Calculated properties

PBE run on tetragonal Ca2CuSbO4 (space group P4/mmm, No. 123), under 20 GPa pressure finished: volume = 12 Å^3/atom
r2SCAN run on orthorhombic AlGaB2N4 (space group Amm2, No. 38), [001] axis strained uniaxially by +2% finished: average electron effective mass = 0.48 m₀
r2SCAN run on Cd2ZnSeTe2 (space group Imm2) finished: hole conductivity effective mass (directional harmonic mean) = 0.230 m₀
LDA (VWN) run on monoclinic hafnium zirconium molybdenum carbide Hf2ZrMoC4 (space group C2/m, No. 12) finished: density of states within about 0.2 eV of the Fermi energy = 0.359 states/eV per atom
MACE-MPA-0 (machine-learned potential) run on cubic zinc aluminum carbide ZnAlC (space group F-43m, No. 216) finished: lowest q = 0 optical phonon frequency ν_opt (minus sign if imaginary) = 52.57 1/cm
PBE run on SnSiC2 (space group P-4m2), +3% biaxial strain in the (110) plane finished: total energy per atom referenced to zero strain = 21.01 meV per atom, mean in-plane normal stress in the tension-positive convention = 8.148 GPa
PBE run on tetragonal yttrium oxychloride (space group P4/nmm, No. 129), (110) biaxial strain, ε = +3% finished: lowest q = 0 optical phonon frequency ν_opt (minus sign if imaginary) = 52.33 1/cm, mean high-frequency relative permittivity = 4.157, mean long-wavelength refractive index = 2.039
PBEsol run on trigonal potassium magnesium lanthanum hydride KMgLaH6 (space group P3m1, No. 156) finished: theoretical min. direct gap = 2.810 eV
HSE06@PBE run on In3GaSe3S (space group P3m1), -1.2% biaxial strain in the (0001) plane finished: theoretical min. direct gap = 1.297 eV
PBEsol run on PtPdGeSi (space group Pm), -3% uniaxial strain along [100], other dimensions held finished: average nearest-neighbor distance = 2.436 Å, min. Si–1NN distance = 2.390 Å, longest Si bond length in the first coordination shell = 2.837 Å
PBEsol run on tetragonal lanthanum cobalt arsenide LaCo2As2 (space group I4/mmm, No. 139), +3% (001) biaxial strain, out-of-plane dimension fixed finished: DOS at EF = 0.504 states/eV per atom, spin polarization ratio near the Fermi energy = 4.96 %, highest spin magnetic moment among all atomic sites = 0.858 Bohr magnetons, mean in-plane normal stress in the tension-positive convention = 7.876 GPa
PET-MAD-S 1.6 (machine-learned potential) run on rhombohedral lithium silver chloride LiAgCl2 (space group R-3m, No. 166), [0001] axis strained uniaxially by -2% finished: volume = 19 Å^3/atom
PBEsol run on trigonal SnSi5C6 (space group P31m, No. 157) finished: volume = 11 Å^3/atom
PBEsol run on rhombohedral HgCdSeTe (space group R3m, No. 160) finished: volume = 25 Å^3/atom
PBE run on tetragonal GeSi4C5 (space group I-4m2, No. 119), in the unit cell of SnSi4C5 (remark: without LO-TO splitting) finished: top zone-centre optical mode = 836 1/cm
PBEsol run on orthorhombic titanium chromium oxide TiCrO4 (space group Pmn2_1, No. 31) finished: volume = 11 Å^3/atom
PBEsol run on trigonal cadmium zinc telluride CdZnTe2 (space group P3m1, No. 156), under 1.5 GPa pressure finished: unit cell dimension a = 4.361 Å, c-axis lattice parameter = 7.239 Å, crystal density = 6.030 g/cm^3, average nearest-neighbor distance = 2.647 Å
PBEsol run on Be3MnAu3Hg (space group R3), +3% biaxial strain in the (0001) plane finished: magnetic moment per atom = 0.0 μ_B/atom
HSEsol run on cubic yttrium lead bismuth oxide YPb2BiO6 (space group Fm-3m, No. 225) finished: theoretical energy band gap = 3.3 eV
r2SCAN run on cubic PbZrO3 (space group Pm-3m) finished: formation enthalpy = -2.7 eV atom⁻¹
GW (G0W0@PBEsol) run on tetragonal calcium cadmium fluoride CaCdF4 (space group P4/mmm, No. 123), +1.6% (100) biaxial strain, out-of-plane dimension fixed finished: theoretical energy band gap = 6.8 eV
PBE run on ZrSiC2 (space group P63mc) finished: volume = 13 Å^3/atom
PBE run on orthorhombic hafnium vanadium oxide HfVO4 (space group Pmc2_1, No. 26), +1% [001] uniaxial strain, lateral dimensions fixed finished: density of states within about 0.4 eV of the Fermi energy = 0.193 states/eV per atom, spin polarization ratio near the Fermi energy = 83.65 %, highest spin magnetic moment among all atomic sites = 1.131 Bohr magnetons
rev-vdW-DF2 run on GaBNP (space group P3m1), on the lattice of AlBNP finished: density of states within about 0.2 eV of the Fermi energy = 0.211 states/eV per atom